First-principles data

crystal, functional, d_Lu-C (central atom-ligand bond) [angstrom], intrinsic atomic orbital (IAO) charge of the central Lu atom [e], Bader partial charge on the Lu centre [e]
gaseous LuMe3, PBE0-D3(BJ), 2.293, 1.41, 1.95